Crystal & Case & Functional & Remark & Result \\
\hline
amorphous In2O3 & H on metal at interstitial H (charge -1) & HSE06 on r2SCAN geometries & such values missed their lab check, which had only other elements; a learned potential made the glass; some sites aren't minima in HSE06; some sites include a lasting rearrangement of the glass; most sites probably have a lower form & size of the quadrupole coupling C_Q of ²H (mean over the 3 sites where it's bonded to 3 In) 0.030 MHz \\
a-In–Ga–Zn–O with cation ratio In:Ga:Zn = 1:4:1 & H on metal at an O vacancy holding one H (charge -1; with two electrons trapped on metals) & r2SCAN & such values missed their lab check, which had only other elements; a learned potential made the glass; some sites may ionize in a larger cell; some sites include a lasting rearrangement of the glass; most sites are probably less stable than at charge +1 & size of the quadrupole coupling C_Q of ²H (mean over 26 sites) 0.071 MHz; size of the quadrupole coupling C_Q of ²H (lowest of 26 sites) 0.036 MHz; size of the quadrupole coupling C_Q of ²H (highest of 26 sites) 0.106 MHz; scatter (1σ) of the size of the quadrupole coupling C_Q of ²H (over 26 sites) 0.018 MHz; size of the quadrupole coupling C_Q of ²H (mean over the 8 sites where it's bonded to 1 Ga) 0.078 MHz; size of the quadrupole coupling C_Q of ²H (mean over the 7 sites where it's bonded to 2 Ga) 0.075 MHz \\